Simulation summary

At the r2SCAN+rVV10 level, C16H12N2S4 [P-1, #2] shows a first-neighbor distance r(C–H) of 1.08 Å, a first-neighbor distance r(C–N) of 1.30 Å, a d_NN(C–C) of 1.39 Å and a first-neighbor distance r(C–S) of 1.66 Å. At the r²SCAN level, quaternary Heusler MnFeCoGe shows a first-neighbor distance r(Fe–Co) of 2.51 Å, a first-neighbor distance r(Mn–Fe) of 2.51 Å and a first-neighbor distance r(Mn–Ge) of 2.51 Å.